Computed values

[r2SCAN+rVV10] Rb₂Te₂ in Pbam: theoretical density = 4.58 g/cm³, E_compound − E_competing phases = -26 meV/atom, atomisation energy per atom = 2.70 eV per atom